First-principles data

r2SCAN on r2SCAN+rVV10 geometries gives a surface O atom (bonded to 3 Sn; 3.3 Å below the surface's top heavy atom; one of 6 alike) of hydroxylated rutile SnO2(110), with 4.7 terminal OH and 4.7 bridging OH per nm² a net Bader charge of the oxygen atom in the ground state of -1.29 e and a final-state partial charge on O from Bader analysis, including the charge of the core hole of -0.80 e. optB88-vdW//r2SCAN+rVV10 predicts that the reaction Ru(chd)(CO)3 → C9H7O3Ru* + H* (by C-H scission, on the surface's metal atoms; Ru(chd)(CO)3 = tricarbonyl(1,3-cyclohexadiene)ruthenium) on TiN (100), bare (simulation cell cross-section 1.16 nm²) (remark: r2SCAN+rVV10 missed its lab check on barriers; a higher saddle may lie on the way) has a barrier height measured from the adsorbed state of 1.18 eV and an apparent activation energy relative to the separated reactants of -0.16 eV.